DFT results

Crystal & Symmetry & System & Method & Remark & Result \\
\hline
YCu2Zn & Pnma & - & HSE06 & doubtful: it includes the strain energy of another functional's geometry & energy of formation -0.27 eV/atom \\
(100)-oriented ThRh2B2C surface & I4/mmm & 7.7-Å-thick slab & HSE06 & - & calculated band gap 0.00 eV \\
CsSrBr3 & R3c & (11-20) surface, 16.7 Å film & r²SCAN & - & ionization energy 6.86 eV \\
CsHgFCl2 & P21/m & - & HSE06 & - & mean electron mass 0.54 m_e \\